Calculations on Cu7Te (Fm-3m) (on the lattice of Pd7Te) with DFT-HSE06 yield an electronic density of states near the Fermi level (within about 0.2 eV) of 0.333 states/eV per atom.
With M06-SX, we obtain for LuFeNO (P4/mmm, No. 123) a largest on-site spin moment of 3.665 μB.